Calculated properties

When In₂CsFrS₄ (space group C2) is calculated with PBEsol, the formation energy from the elements is -0.93 eV/atom.